First-principles data

| formula | symmetry | theory | remark | mean nearest-neighbor distance dNN(P) [Å] |
|---|---|---|---|---|
| monoclinic Ge2N3P | P2_1 | r2SCAN meta-GGA | doubtful | 1.688 |